When HfZr3WC5 (R3m) is calculated with r²SCAN, the lattice constant a is 3.263 Å and the lattice constant c is 40.03 Å.
When WMo3SSe7 (P3m1) is calculated with rVV10, the lattice constant a is 3.337 Å and the lattice constant c is 26.11 Å.
We ran r²SCAN on Au12CuIn3 (P4/mmm, No. 123) and found that its lattice constant a is 4.166 Å and its lattice constant c is 16.44 Å.
When substitutional bismuth on the cadmium site in ordered Mg0.5Cd0.25Zn0.25S (I-42m, No. 121) (1/4 substitution) is calculated with r²SCAN, the lattice constant a is 5.792 Å, the lattice constant c is 10.96 Å, the mean distance from the doped site to its 4 nearest neighbours is 2.763 Å and the change in volume per atom is 2.220 %.
When substitutional cadmium on the zinc site in ZnAl (P4/mmm, No. 123) (1/16 substitution) is calculated with r²SCAN, the lattice constant a is 2.814 Å, the lattice constant c is 3.936 Å, the mean distance from the doped site to its 12 nearest neighbours is 2.861 Å and the change in volume per atom is 1.700 %.
We ran r²SCAN on Mn substituting for Ti (site 1 of 2) in Zr2Ti4CrN7 (I4/mmm) (12.5% Mn) (remark: not the ground state) and found that its lattice constant a is 3.086 Å, its lattice constant c is 30.38 Å, its mean distance from the doped site to its 6 nearest neighbours is 2.195 Å and its change in volume per atom is 0.162 %.
We ran r²SCAN on Ta substituting for Nb in Nb4NiAs (P4/mcc) (1 in 16) and found that its lattice constant a is 6.225 Å, its lattice constant c is 5.048 Å, its mean distance from the doped site to its 5 nearest neighbours is 2.692 Å and its change in volume per atom is -0.065 %.
When WIrRh2 (Amm2, No. 38) is calculated with r²SCAN, the lattice constant a is 4.362 Å, the lattice constant b is 5.485 Å and the lattice constant c is 9.479 Å.
We ran r²SCAN on Ni substituting for Ga in InGa2AlSb4 (P-42m) (1 in 8) and found that its lattice constant a is 6.247 Å, its lattice constant c is 6.163 Å, its mean distance from the doped site to its 4 nearest neighbours is 2.492 Å and its change in volume per atom is -1.490 %.
When La2NiCuSi4 (Amm2, No. 38) is calculated with r²SCAN, the lattice constant a is 4.110 Å, the lattice constant b is 4.251 Å and the lattice constant c is 16.78 Å.
We ran r²SCAN on substitutional hydrogen on the oxygen site (4-fold site) in orthorhombic strontium stannate (Pnma, No. 62) (1/24 substitution) and found that its lattice constant a is 5.775 Å, its lattice constant b is 8.102 Å, its lattice constant c is 5.752 Å, its mean distance from the doped site to its 2 nearest neighbours is 2.079 Å and its change in volume per atom is 1.518 %.
We ran r²SCAN on ordered Hf2.5Zr0.5N2O3 (Cm, No. 8) and found that its lattice constant a is 10.54 Å, its lattice constant b is 4.033 Å and its lattice constant c is 10.55 Å.